When Ge_Si at the C core of the 90° Shockley partial dislocation in SiC (carborundum) (#216) (Burgers vector 1/6⟨112⟩, line along ⟨110⟩, glide plane (111), core structure: glide set, with the double-period reconstruction, one defect per 12.3 Å of line) is calculated with DFT-r2SCAN, the distance from Ge to its nearest atom (at the core, charge 0) is 1.96 Å, the Löwdin charge of Ge (at the core, charge 0) is 0.87 e, the distance of its best site from the core's centre (charge 0) is 3.6 Å and the excess Voronoi volume of its best site in the clean core (charge 0) is 6.6 %.